Computed values

formula, symmetry, case, method, result
RuVF6, P-1, element: V, r2SCAN+U+V (U and V by linear response), largest magnetic moment on any atom calculated with r2SCAN+U+V 1.54 μB
Be2B2O5, Cmc21, -, "G₀W₀@r2SCAN, before the exciton", calculated G0W0 band gap without excitonic effects 11.10 eV
Ca3P3N7, Cc, -, r²SCAN, magnetic moment per atom 0.00 Bohr magnetons per atom
MnFeCl6, P31, -, r2SCAN+U+rVV10, crystal density 3.16 g cm⁻³; decomposition energy ΔE_d (compound minus competing phases) 79 meV per atom
RbTh2Se6, Immm, -, r²SCAN, shear modulus μ 23 GPa; Young's modulus 57 GPa
V3MoO8, Cmmm, -, HSE06, calculated min. direct gap 0.57 eV
Ca5TeSe4, I4/mmm, -, vdW-DF-cx, crystal density 4.00 g cm⁻³; decomposition energy ΔE_d (compound minus competing phases) 23 meV per atom
NaAgCl4, P-1, -, r2SCAN+rVV10, mean atomic volume 25.0 Å3/atom
PtAuSe3, C2/m, -, r2SCAN+rVV10, magnetic moment per atom 0.00 Bohr magnetons per atom
Cr5O9Cl6, Pm, -, r2SCAN+rVV10, enthalpy of formation -1.63 eV per atom
EuO3H5Cl, P21, -, "the learned potential PET-OMATPES, at its own relaxed structure and not DFT's", MLIP equilibrium volume V_0 11.57 Å3/atom; energy of formation from structural optimisation using only a machine-learning force field -1.493 eV per atom; energy above hull (E_hull) from relaxation with only a machine learning interatomic potential 43 meV per atom
ZrVGe, I4/mmm, -, GGA-PBE, mean atomic volume 17.0 Å3/atom
CsBr2F, P4/mmm, -, r2SCAN+rVV10, bulk modulus B_0 21 GPa
CaZnPb, P3m1, -, r²SCAN, crystal density 6.76 g cm⁻³; cohesive energy of the solid 2.56 eV per atom; Fermi-level density of states 0.36 per eV per atom
Ta2MoRe, Fm-3m, -, r²SCAN, crystal density 16.31 g cm⁻³; cohesive energy of the solid 7.66 eV per atom; Fermi-level density of states 0.46 per eV per atom
V2CN, P4/mmm, no spin, r²SCAN, mean atomic volume 8.7 Å3/atom
Na3Mn3BiP2, Pmmn, -, r2SCAN+rVV10, calculated electronic band gap 0.53 eV
Rb3Hg4F12, Im-3m, -, r²SCAN, mean atomic volume 18.8 Å3/atom
BiSbS2Cl2, Pmc21, -, r2SCAN+D4, crystal density 5.00 g cm⁻³; decomposition energy ΔE_d (compound minus competing phases) 30 meV per atom
Cs3AcV2O8, P-3m1, -, DD-r2SCANH with spin-orbit coupling, "DD-r²SCANH direct–fundamental gap difference E_g,dir − E_g 0.00 eV"
matlockite-type BaIF, P4/nmm, -, HSEsol, magnetic moment per atom 0.00 Bohr magnetons per atom
LiCo2CrO4, P-1, -, r2SCAN+U, crystal density 5.44 g cm⁻³
YCuAs, Pnma, -, r²SCAN, enthalpy of formation -0.88 eV per atom
Li7Sb3S11, P1, -, r²SCAN, magnetic moment per atom 0.00 Bohr magnetons per atom
RbGdRu4P4, P4/mmm, -, r²SCAN, mean atomic volume 18.8 Å3/atom
Li5AlSi2, Pmmn, -, GGA-PBE, crystal density 1.50 g cm⁻³; decomposition energy ΔE_d (compound minus competing phases) -7 meV per atom; cohesive energy of the solid 2.83 eV per atom; Fermi-level density of states 0.10 per eV per atom
Ba4CrO5, P4/nmm, -, r2SCAN+U, mean atomic volume 19.1 Å3/atom
TaPt2Cu, I4/mmm, -, r²SCAN, magnetic moment per atom 0.00 Bohr magnetons per atom
Au2TiIn, Fm-3m, -, GGA-PBEsol, enthalpy of formation -0.33 eV per atom
Sm2Lu2BiSb, I4mm, -, the free ion's multiplets, free-ion μ_eff of the f ion at 300 K 1.6 μB
KCdBr3, Pnma, -, HSEsol, enthalpy of formation -1.38 eV per atom
Y3ScIn4, Im-3m, -, GGA-PBE, magnetic moment per atom 0.00 Bohr magnetons per atom